{"compound": "reaction Ti(N(CH3)2)3Cp(g) + 4 Al(CH3)3(g) + 9/2 H2(g) → Al3Ti(s) + AlCp(g) + 3 HCN(g) + 15 CH4(g)", "method": "r²SCAN+rVV10//rev-vdW-DF2", "remark": "this method missed its lab check, putting depositions too far uphill", "E_elec(products) − E_elec(reactants) [eV]": -2.64, "reaction free energy at 200 °C with each gas at 1 bar [eV]": -7.60, "reaction free energy at 300 °C with each gas at 1 bar [eV]": -8.68, "reaction free energy at 400 °C with each gas at 1 bar [eV]": -9.70}